At the DD-PBE0 on HSE06 geometries level, a complex of a Nb-for-Hf substitution and a Ba-for-Hf substitution (NbHf–BaHf) in baddeleyite-type hafnium oxide (charge 0, spin 1/2, about C1 symmetry, nucleus: Hf with 7 O at 2.00 to 2.77 Å, 2.77 Å from the atom with the most spin) (remark: this charge is never the stable one) shows a net spin on the atom (in its Voronoi cell) of -0.009 electrons.
At the PBEsol on HSE06 geometries level, a W-for-Ti substitution (WTi) in rutile titanium dioxide (charge 0, spin 1, about Cs symmetry, nucleus: W with 6 O at 1.87 to 1.99 Å, part of the defect, 3.61 Å from the atom with the most spin) shows a net spin on the atom (in its Voronoi cell) of 0.410 electrons.
According to DD-PBE0 on HSE06 geometries, Al on Si's site next to Se on Si's site in diamond cubic Si (Fd-3m) (charge 0, spin 1/2, about C3v symmetry, nucleus: Si with 4 Si at 2.36 Å, 4.5 Å from the atom with the most spin, mean of 3 alike) (remark: probably depends on the cell's size) has a net spin on the atom (in its Voronoi cell) of 0.001 electrons.
At the PBEsol on HSE06 geometries level, a Ta-for-Hf substitution (TaHf) in HZO (No. 7) (polar orthorhombic phase, Hf and Zr in alternate (001) planes, charge -1, spin 1, about C1 symmetry, nucleus: Hf with 7 O at 2.05 to 2.22 Å, 3.48 Å from the atom with the most spin) shows a net spin on the atom (in its Voronoi cell) of 0.017 electrons.
According to PBEsol on HSE06 geometries, Al on Zn's site next to Cu on Zn's site in wurtzite ZnO (P63mc) (charge +1, spin 1/2, about Cs symmetry, nucleus: Cu with 4 O at 1.92 to 2.18 Å, part of the defect and with the most spin) has a net spin on the atom (in its Voronoi cell) of 0.580 electrons.
At the DD-PBE0 on HSE06 geometries level, Cr on Si's site in 3C-SiC (F-43m) (3C polytype, charge +1, spin 1/2, about D2d symmetry, nucleus: Cr with 4 C at 1.89 to 1.90 Å, part of the defect and with the most spin) shows a net spin on the atom (in its Voronoi cell) of 1.181 electrons.
At the PBEsol on HSE06 geometries level, a Mn-for-Zr substitution (MnZr) in m-zirconia (charge 0, spin 3/2, about C1 symmetry, nucleus: Zr with 7 O at 2.06 to 2.28 Å, 3.3 Å from the atom with the most spin) shows a net spin on the atom (in its Voronoi cell) of 0.008 electrons.
At the r²SCAN on HSE06 geometries level, a complex of a vacancy on the Al sublattice and a Zr-for-Al substitution (VAl–ZrAl) in w-aluminum nitride (charge -1, spin 1/2, about C1 symmetry, nucleus: Al with 4 N at 1.86 to 1.89 Å, 1.89 Å from the atom with the most spin) shows a net spin on the atom (in its Voronoi cell) of 0.000 electrons.
According to DD-PBE0 on HSE06 geometries, interstitial vanadium in zinc-blende SiGe (an ordered alloy, charge 0, spin 1/2, about C3v symmetry, nucleus: Ge with 4 Si at 2.40 to 2.48 Å and 1 V at 2.78 Å, 2.78 Å from the atom with the most spin, mean of 3 alike) (remark: the ground state is unsure) has a net spin on the atom (in its Voronoi cell) of 0.039 electrons.